Computed values

At the rVV10 level, a Se dopant on an I site (SeI) in PtBr2I2 (space group Cmmm, No. 65) (substitution level 1/10) shows a net spin moment of the cell of 1 μB and a largest spin moment on one atom of 0.457 μB.
According to PBEsol, a neutral Mg-site vacancy (VMg) in K2MgC2O6 (space group R-3m, No. 166) (supercell size: 44 atoms) (remark: doubtful: the moment doesn't fit the electron count, so bands are partly filled on this k-mesh) has a net spin moment of the cell of 1.78 μB and a largest spin moment on one atom of 0.072 μB.
At the r2SCAN+D3(BJ) level, a neutral Mg-site vacancy (VMg) in BaMgPF (space group P4/nmm, No. 129) (supercell size: 64 atoms) shows a net spin moment of the cell of 2 μB and a largest spin moment on one atom of 0.258 μB.
According to r2SCAN, a Cd dopant on an Al site (CdAl) (site 1 of 2) in ordered In0.75Al0.25As (space group Pm, No. 6) (substitution level 1/4) (remark: doubtful) has a net spin moment of the cell of 0.250 μB and a largest spin moment on one atom of 0.057 μB.